First-principles data

rhombohedral AlF3, substitutional Cu on the Al site
functional: HSE06 hybrid DFT
distance from the Cu atom to its nearest neighbour, F (charge 0): 1.86 Å
displacement of the Cu atom from the lattice site (charge 0): 0.00 Å
distance from the Cu atom to its nearest neighbour, F (charge -1): 1.90 Å
displacement of the Cu atom from the lattice site (charge -1): 0.00 Å
distance from the Cu atom to its nearest neighbour, F (charge -2): 2.09 Å
displacement of the Cu atom from the lattice site (charge -2): 0.01 Å

rutile MgF2 (space group P42/mnm), Cu on Mg's site
functional: HSE06 hybrid DFT
remark: this charge state isn't settled
distance from the Cu atom to its nearest neighbour, F (charge +1): 1.89 Å
displacement of the Cu atom from the lattice site (charge +1): 0.00 Å
distance from the Cu atom to its nearest neighbour, F (charge -1): 2.10 Å
displacement of the Cu atom from the lattice site (charge -1): 0.01 Å